Computed values

Within PBEsol, a Pt substitutional on Mg in magnesium peroxide in #205 (doped with 25% platinum) is found to have a net spin moment of the cell of 1.991 μB and a largest spin moment on one atom of 0.294 μB.
AcBiNa2Se4 in #10 was studied in HSE06, where its calculated widest gap near the Fermi level equals 2.079 eV and its calculated gap between filled and empty levels equals 2.079 eV.
the LuS3Y(110) surface in #63 (d_slab = 10.7 Å) was studied in mBEEF, where its electron affinity equals 4.33 eV.
BeZnTe2 in P3m1 was studied in HLE17, where its mean electron effective mass equals 0.21 electron masses.
the AgBaBiTe3(010) surface in #11 (d_slab = 6.8 Å) was studied in HSE06, where its calculated band gap equals 1.39 eV.
Within optB86b-vdW, Fe4MoPt in #216 (remark: doubtful) is found to have a density of states within about 0.4 eV of the Fermi level of 0.853 states/eV per atom, a spin polarisation near the Fermi level of -7.96 % and a largest spin moment on one atom of 1.788 μB.
Within HSE06, BeZn2S3 in Imm2 is found to have a calculated widest gap near the Fermi level of 4.122 eV and a calculated gap between filled and empty levels of 4.122 eV.
A Fe substitutional on In (6-fold site) in In3Pt2 in #164 (1 in every 18 substituted) was studied in PET-OMat-S (machine-learned potential), where its substitution energy equals 0.94 eV.
Within PET-MAD-S 1.6 (machine-learned potential), AlCu12Ti3 in #42 is found to have a formation energy of -0.11 eV per atom.
Within SCAN+rVV10, Hf4N7TiV2 in #160 (remark: not the ground state; doubtful: it includes the strain energy of another functional's geometry) is found to have a formation energy of -1.77 eV per atom.
A neutral Se antisite on the Br site (site 1 of 2) in Br6SeTl2 in #87 (36-atom supercell) was studied in DSH, where its calculated gap between filled and empty levels equals 1.820 eV, its net spin moment of the cell equals 1 μB and its largest spin moment on one atom equals 0.557 μB.
Within MS-B86bl, a nanosheet of ordered W0.5Mo0.5STe (remark: doubtful) is found to have an ionization potential of 4.33 eV.